{"compound": "Mo4Na3O13", "space_group": "#42", "method": "r²SCAN", "ΔHf [eV/atom]": -2.13}
{"compound": "ScMo2B4", "space_group": "Immm", "method": "r²SCAN", "average volume per atom [A^3/atom]": 10.0}
{"compound": "Cl4I2Mg3", "space_group": "#64", "method": "HSE", "computed minimum direct energy gap [eV]": 5.70}
{"compound": "TiCu4In", "space_group": "F-43m", "method": "r²SCAN", "crystallographic density Dx [g/cm³]": 8.34, "decomposition energy (negative if stable) [meV atom⁻¹]": 18, "crystal binding energy relative to isolated atoms [eV/atom]": 3.86, "total DOS at the Fermi energy [per eV per atom]": 0.56}
{"compound": "KCrVF6", "space_group": "F-43m", "method": "r2SCAN+U", "largest atomic magnetic moment [μ_B]": 2.37, "saturation magnetisation μ_0M_s [T]": 0.00, "energy of the lowest non-ferromagnetic order relative to the ferromagnetic state [meV per magnetic atom]": -65}
{"compound": "AgCd2GaTe4", "space_group": "#121", "method": "r²SCAN", "average volume per atom [A^3/atom]": 32.9}
{"compound": "La2O9SiTi2", "space_group": "#12", "method": "DD-r2SCANH with spin-orbit coupling", "computed E_gap [eV]": 5.00}
{"compound": "CrLiO4Ti", "space_group": "#91", "method": "r2SCAN+U", "ΔHf [eV/atom]": -2.80}
{"compound": "triclinic CuF3Na", "method": "r²SCAN", "average volume per atom [A^3/atom]": 11.7}
{"compound": "BC3Li", "space_group": "#25", "method": "r²SCAN", "crystallographic density Dx [g/cm³]": 2.07, "decomposition energy (negative if stable) [meV atom⁻¹]": 75, "crystal binding energy relative to isolated atoms [eV/atom]": 6.32, "total DOS at the Fermi energy [per eV per atom]": 0.02}
{"compound": "AuKTe", "space_group": "#63", "method": "rev-vdW-DF2", "crystallographic density Dx [g/cm³]": 5.81}
{"compound": "Zr5GaSn3", "space_group": "P63/mcm", "method": "r²SCAN", "energy liberated on incorporation of H2 [eV per molecule]": 0.69, "H2 mass uptake (step 1) [%]": 0.69}
{"compound": "Rb2LiLuF6", "space_group": "Fm-3m", "method": "r2SCAN0", "average volume per atom [A^3/atom]": 15.0}
{"compound": "Rb2PtC4", "space_group": "P-3m1", "method": "HSE", "computed E_gap [eV]": 1.88}
{"compound": "GaGePt2Y", "space_group": "#67", "system": "without spin polarization", "method": "r²SCAN", "ΔHf [eV/atom]": -1.01}
{"compound": "ScMn6Ge6", "space_group": "P6/mmm", "method": "r²SCAN", "crystallographic density Dx [g/cm³]": 7.32, "crystal binding energy relative to isolated atoms [eV/atom]": 3.88, "total DOS at the Fermi energy [per eV per atom]": 0.232}
{"compound": "NaVWO6", "space_group": "Cm", "method": "r2SCAN+rVV10", "computed E_gap [eV]": 3.26}
{"compound": "Br6MoV", "space_group": "#84", "method": "r2SCAN+U+rVV10", "ΔHf [eV/atom]": -0.92}
{"compound": "HfMoS2Te2", "space_group": "#156", "method": "GGA-PBEsol", "net magnetic moment μ [Bohr magnetons per atom]": 0.00}
{"compound": "F4InMo", "space_group": "#109", "method": "r2SCAN+U", "crystallographic density Dx [g/cm³]": 4.59, "decomposition energy (negative if stable) [meV atom⁻¹]": 138}
{"compound": "AuRbTe", "space_group": "#63", "method": "HSEsol", "computed E_gap [eV]": 2.49}
{"compound": "Zr2OsB6", "space_group": "Pbam", "system": "no spin", "method": "r²SCAN", "computed E_gap [eV]": 0.00}
{"compound": "CoZn2Al2", "space_group": "I4/mmm", "method": "r²SCAN", "average volume per atom [A^3/atom]": 13.4}
{"compound": "FeSi-type CrSi", "method": "r²SCAN", "bulk modulus B0 [GPa]": 154}